| Formula | Space group | System | Functional | Result |
|---|---|---|---|---|
| ThRu$_{2}$Ge$_{2}$ | #139 | - | r2SCAN meta-GGA | bulk modulus B$_{0}$ 164 GPa |
| LiPbIrF6 | R3 | - | HSE06 hybrid DFT | calculated E$_{g}$^dir 4.17 eV |
| K$_{4}$Si$_{5}$ | #79 | - | r2SCAN meta-GGA | volume 32 Å^3/atom |
| O2-LiCoO2 | P6_3mc | - | HSE06 hybrid DFT | calculated band gap 4.2 eV |
| LaBi2O4Br | P4/mmm | - | r2SCAN meta-GGA | theoretical density 7.83 g/cm^3; energy relative to competing phases -53 meV/atom; crystal binding energy relative to isolated atoms 4.75 eV atom⁻¹ |
| RhNbO$_{4}$ | #109 | - | an optimally tuned hybrid with spin-orbit coupling | calculated band gap 2.0 eV |
| thoreaulite (SnTa$_{2}$O$_{6}$) | - | - | r2SCAN+rVV10 | ΔH$_{f}$ -2.8 eV atom⁻¹ |
| ordered Rb$_{0.75}$Li$_{0.25}$BeAs | #164 | - | r2SCAN+rVV10 | theoretical density 3.82 g/cm^3; energy relative to competing phases 54 meV/atom; crystal binding energy relative to isolated atoms 3.17 eV atom⁻¹ |
| NiFe$_{2}$F$_{6}$ | #1 | - | r2SCAN+U | maximum local magnetic moment 3.42 μB; magnetization 0.61 T; E(lowest non-FM order) − E(FM) -20 meV per magnetic atom |
| Mn3Cu3BAs2 | P-62m | - | r2SCAN meta-GGA | net magnetic moment μ 0.0 μB/atom |
| GdFeSi | #129 | wavelength: 633, thickness: 10 | r2SCAN meta-GGA | minimum plasma energy over polarizations 2.34 eV; reflectance (633 nm) 48 %; localised surface plasmon Q factor (−ε$_{1}$/ε$_{2}$) for 633 nm light 0.00; lightness index L* 73; a* (redness/greenness) 1; b* color value (+ yellow, − blue) 3 |
| RbGaO$_{2}$ | #15 | - | r2SCAN meta-GGA | net magnetic moment μ 0.0 μB/atom |